DFT results

According to DD-PBE0 on HSE06 geometries, the Cr_Si defect in zinc-blende SiGe in F-43m (ordered alloy, 0 charge state, spin 1, nearly tetrahedral (Td) symmetry) (remark: may be spin-contaminated) has a net spin on all the Cr atoms of 3.18 electrons, a net spin on all the Ge atoms of -0.84 electrons and a net spin on all the Si atoms of -0.34 electrons.

At the hybrid DFT (HSE06) level, the Cr_Ga defect in zinc-blende GaP (spin-5/2 center with charge -2 and near-Td symmetry) shows a net spin on all the Cr atoms of 4.26 electrons, a net spin on all the Ga atoms of 0.38 electrons and a net spin on all the P atoms of 0.36 electrons.

According to PBEsol on HSE06 geometries, Cr on Ge's site in diamond-cubic Ge in Fd-3m (at the measured lattice, charge -1, spin 3/2, about C3v symmetry) (remark: may be spin-contaminated; sensitive to the k-mesh) has a net spin on all the Cr atoms of 3.21 electrons and a net spin on all the Ge atoms of -0.21 electrons.